Crystal, Space group, System, Method, Remark, Result
TaIr, Pnma, -, r2SCAN, -, electrical resistivity at 300 K 50.8 μΩ·cm
tetragonal BSi2As, I-42d, -, optB86b-vdW, doubtful: the gap is so narrow that the bands may be crossed or inverted, calculated min. direct gap 0.065 eV
hexagonal TaCu3, P-6m2, -, PBEsol, -, V/N 13.3 Å³ per atom
rhombohedral HfNbC, R3m, on the lattice of TiNbC, PET-OMAD-S (machine-learned potential), without LO-TO splitting, maximum zone-center phonon frequency (no LO-TO splitting) 685 cm^-1
trigonal Sn2Ge4SeTe5, P3m1, -, LDA, doubtful: it includes the strain energy of another functional's geometry, heat of formation -0.17 eV/atom
orthorhombic ordered Rb0.6Li0.4I, Immm, -, PBEsol, -, orientationally averaged effective hole mass (harmonic average) 0.822 m_e; G_Hill 7.44 GPa; VRH Young's modulus 19.05 GPa; VRH Poisson's ratio 0.280; longitudinal wave velocity of the polycrystalline aggregate 2.443 km s⁻¹
orthorhombic Y2Rh2Sb, Immm, -, PET-OMat-S (machine-learned potential), -, G_Hill 31.90 GPa; VRH Young's modulus 86.81 GPa; VRH Poisson's ratio 0.361; longitudinal wave velocity of the polycrystalline aggregate 4.317 km s⁻¹; transverse sound velocity vt of the polycrystalline aggregate 2.015 km s⁻¹; θD from the mean sound velocity 243.4 K
tetragonal BePbSb2, I-42d, -, r2SCAN, -, ρ 6.503 g/cc; nearest-neighbor distance averaged over all atoms 2.578 angstrom; a-axis lattice constant 6.156 angstrom; lattice parameter c 12.39 angstrom; average bond length from Pb to its 4 closest atoms 2.918 angstrom
Zr2PdNiZn2In2, P-4m2, -, HSE06, -, calculated Eg 0.00 eV
tetragonal W2SO5, P4mm, +1.5% biaxial strain in the (110) plane, r²SCAN+rVV10, doubtful: it relaxed to a cell whose proportions differ from the given one's by over 8%, energy difference ΔE with respect to the unstrained lattice 5.353 meV atom⁻¹; average in-plane stress (σxx + σyy)/2 (tensile > 0) 3.174 GPa
rhombohedral Be2Hg2Zn3Te7, R3m, -, HSE06, without LO-TO splitting, maximum zone-center phonon frequency (no LO-TO splitting) 478 cm^-1
triclinic Zr3PtS4Se2Te2, P1, -, rVV10, -, calculated Eg 0.29 eV
A15 Mo3Ir, -, "+2% uniaxial strain along [111], other dimensions held", HSE06, -, lowest Γ-point phonon frequency excluding acoustic modes (imaginary reported as negative) 67.38 cm^-1
monoclinic TaV3CN, Cm, -, PBEsol, -, calculated Eg 0.00 eV
monoclinic Na2Cu2ZrSe4, C2/m, -, rev-vdW-DF2, doubtful: it includes the strain energy of another functional's geometry, heat of formation -0.93 eV/atom
trigonal HfZrSnS6, P312, -, r²SCAN+D3(BJ), -, V/N 23.0 Å³ per atom
monoclinic Mg2Al3GaO8, Cm, -, r2SCAN, -, heat of formation -2.93 eV/atom
VIr3, Pm-3m, +3% uniaxial strain along [001], r2SCAN, doubtful, energy difference ΔE with respect to the unstrained lattice 15.93 meV atom⁻¹
W7Ag, C2/m, -, PBEsol, -, lowest Γ-point phonon frequency excluding acoustic modes (imaginary reported as negative) 66.54 cm^-1; electron-phonon coupling parameter 0.336; electron MFP at 300 K 8.506 nm
triclinic Sc2Cl2I3Br, P1, -, r²SCAN+rVV10, -, calculated min. direct gap 2.503 eV
tetragonal RuRh2Al3, P4/mmm, -, PBEsol, -, lowest Γ-point phonon frequency excluding acoustic modes (imaginary reported as negative) 121.4 cm^-1
orthorhombic ordered RhSn1.5Si0.5, Fmm2, -, TPSS, -, DOS within ~0.2 eV of EF 0.393 states/eV per atom
NiGaSn, F-43m, -, MS-B86bl, -, DOS within ~0.2 eV of EF 0.336 states/eV per atom; mean Fermi speed 9.764 10⁵ m/s
trigonal Sn4ZrS9Te, P3m1, -, r2SCAN, doubtful: it includes the strain energy of another functional's geometry, heat of formation -0.71 eV/atom